Crystal; Space group; Functional; Remark; Result
B7N4P3; I-4m2; GFN1-xTB (tight binding); -; min. optical phonon freq. at Γ (imag. as negative) 174.8 cm⁻¹
Mg2SnSiAs4; I-4; PET-OMAD-S (machine-learned potential); -; "min. optical phonon freq. at Γ (imag. as negative) 58.45 cm⁻¹; mean phonon thermal conductivity κ_ph at a temperature of 300 K 8.107 W/m-K; basal-plane (⊥ c) lattice thermal conductivity at T = 300 K 8.233 W/m-K; lattice thermal conductivity κ_L along c at 300 K 7.855 W/m-K; average lattice thermal conductivity of the isotopically pure crystal at 300 K 8.216 W/m-K"
MnPtBr6; R-3; GGA-PBEsol; not the ground state; min. optical phonon freq. at Γ (imag. as negative) 58.83 cm⁻¹
LaIrSn3; I4mm; HSE06 hybrid DFT; -; min. optical phonon freq. at Γ (imag. as negative) 64.92 cm⁻¹